Q: What does DFT (PBEsol) give for Al2S3 (R-3c) (on the lattice of Fe2S3)?
A: The mean distance to the nearest neighbour is 2.179 Å and the mean distance from the Al site to its 6 nearest neighbours is 2.225 Å.

Q: What does DFT (PBEsol) give for a 2D slab of HfTe2?
A: The mean distance to the nearest neighbour is 2.861 Å, the height between the outermost atoms is 3.565 Å, the lattice constant a is 3.876 Å and the mean distance from the Te site to its 3 nearest neighbours is 2.861 Å.

Q: What does DFT (PBE) give for tetragonal ZrSn3O8 (P-4m2) (on the lattice of ZrTi3O8)?
A: The mean distance to the nearest neighbour is 1.977 Å and the mean distance from the Sn site to its 6 nearest neighbours is 1.999 Å.

Q: What does DFT (PBEsol) give for a sheet of NbSSe (+0.5% biaxial strain in its plane)?
A: The mean distance to the nearest neighbour is 2.502 Å, the height between the outermost atoms is 3.209 Å, the shortest distance from Nb to its first shell of neighbours is 2.454 Å and the longest distance from Nb to its first shell of neighbours is 2.599 Å.

Task: estimate the DFT (PBE) result for a sheet of SnSe (+1.5% biaxial strain in its plane).
Answer: mean distance to the nearest neighbour 2.718 Å, height between the outermost atoms 2.743 Å, shortest distance from Sn to its first shell of neighbours 2.718 Å and longest distance from Sn to its first shell of neighbours 3.334 Å

Q: What does DFT (PBEsol) give for cubic MoGe (P213) (on the lattice of RuGe)?
A: The mean distance to the nearest neighbour is 2.441 Å and the mean distance from the Mo site to its 13 nearest neighbours is 2.763 Å.

Q: What does DFT (PBEsol) give for KMo3S3 (P63/m) (-1.5% biaxial strain in the (0001) plane, other dimensions held)?
A: The mean distance to the nearest neighbour is 2.576 Å, the shortest distance from S to its first shell of neighbours is 2.455 Å and the longest distance from S to its first shell of neighbours is 2.562 Å.

Q: What does DFT (PBEsol) give for tetragonal GeSb2S4 (I-4m2) (on the lattice of GeSb2Se4)?
A: The mean distance to the nearest neighbour is 2.747 Å and the mean distance from the S site to its first shell of neighbours is 2.801 Å.

Q: What does rev-vdW-DF2 give for hexagonal CdSiSe2 (P-6m2) (on the lattice of CdSiS2)?
A: The mean distance to the nearest neighbour is 2.461 Å and the mean distance from the Se site to its first shell of neighbours is 2.411 Å.

Q: What does DFT (LDA) give for a 2D slab of MoSSe?
A: The mean distance to the nearest neighbour is 2.425 Å, the height between the outermost atoms is 3.216 Å, the lattice constant a is 3.185 Å and the mean distance from the Mo site to its 6 nearest neighbours is 2.444 Å.

Task: estimate the DFT (PBEsol) result for anti-Ruddlesden-Popper Ca4Sb2O (I4/mmm) (-3% biaxial strain in the (001) plane, other dimensions held).
Answer: mean distance to the nearest neighbour 2.625 Å, shortest distance from Sb to its first shell of neighbours 3.119 Å and longest distance from Sb to its first shell of neighbours 3.217 Å

Q: What does DFT (PBE) give for orthorhombic ZrNb2CN2 (Immm) (on the lattice of TaNb2CN2)?
A: The mean distance to the nearest neighbour is 2.191 Å and the mean distance from the Zr site to its 6 nearest neighbours is 2.237 Å.

Q: What does DFT (PBEsol) give for trigonal Al2CS (P3m1) (on the lattice of Ga2CS) (remark: doubtful)?
A: The mean distance to the nearest neighbour is 2.048 Å and the mean distance from the Al site to its first shell of neighbours is 2.001 Å.

Q: What does DFT (r2SCAN) give for orthorhombic RuCo2TiSi8 (Pmmm) (on the lattice of RuCo2NiSi8)?
A: The mean distance to the nearest neighbour is 2.279 Å and the mean distance from the Ti site to its 8 nearest neighbours is 2.479 Å.

Q: What does DFT (LDA) give for monoclinic Mg2ZnS2Se (Cm) (on the lattice of Cd2ZnS2Se)?
A: The mean distance to the nearest neighbour is 2.410 Å and the mean distance from the Mg site to its 4 nearest neighbours is 2.508 Å.

Q: What does DFT (PBEsol) give for orthorhombic ordered CrSe0.5Te0.5 (Amm2) (-2.25% biaxial strain in the (100) plane, other dimensions held)?
A: The mean distance to the nearest neighbour is 2.589 Å, the shortest distance from Cr to its first shell of neighbours is 2.544 Å and the longest distance from Cr to its first shell of neighbours is 2.740 Å.

Task: estimate the DFT (LDA) result for ScGaN2 (P4/mmm) (on the lattice of ScInN2).
Answer: mean distance to the nearest neighbour 2.258 Å and mean distance from the Ga site to its 6 nearest neighbours 2.267 Å

Task: estimate the DFT (r2SCAN) result for MoZr4N5 (C2/m) (on the lattice of HfZr4N5).
Answer: mean distance to the nearest neighbour 2.269 Å and mean distance from the Mo site to its 6 nearest neighbours 2.284 Å

Task: estimate the DFT (PBEsol) result for monoclinic Ge2InSbTe5 (Cm) (on the lattice of Ge2BiSbTe5).
Answer: mean distance to the nearest neighbour 2.838 Å and mean distance from the In site to its 6 nearest neighbours 3.028 Å

Q: What does DFT (PBE) give for hexagonal NiHI (P63/mmc) (+1.5% uniaxial strain along [0001], other dimensions held)?
A: The mean distance to the nearest neighbour is 1.940 Å, the shortest distance from H to its first shell of neighbours is 1.639 Å and the longest distance from H to its first shell of neighbours is 1.639 Å.

Q: What does DFT (PBE) give for Co2PtPd (Cmmm) (+2% uniaxial strain along [001], other dimensions held)?
A: The mean distance to the nearest neighbour is 2.671 Å, the shortest distance from Pt to its first shell of neighbours is 2.671 Å and the longest distance from Pt to its first shell of neighbours is 2.734 Å.

Q: What does DFT (PBE) give for a 2D slab of ZrSnS2Se2 (+1% biaxial strain in its plane)?
A: The mean distance to the nearest neighbour is 2.640 Å, the height between the outermost atoms is 3.200 Å, the shortest distance from Zr to its first shell of neighbours is 2.579 Å and the longest distance from Zr to its first shell of neighbours is 2.786 Å.

Q: What does DFT (PBEsol) give for tetragonal FeNi (P4/mmm) (on the lattice of FePd)?
A: The mean distance to the nearest neighbour is 2.645 Å and the mean distance from the Ni site to its 12 nearest neighbours is 2.652 Å.

Q: What does DFT (PBEsol) give for rhombohedral Ga4NPAs2 (R3m) (on the lattice of Al4NPAs2)?
A: The mean distance to the nearest neighbour is 2.233 Å and the mean distance from the Ga site to its first shell of neighbours is 2.308 Å.